r2SCAN+D3(BJ) run on LiVF6 in C2/m, -1.2% uniaxial strain along [001] finished: calculated band gap = 3.42 eV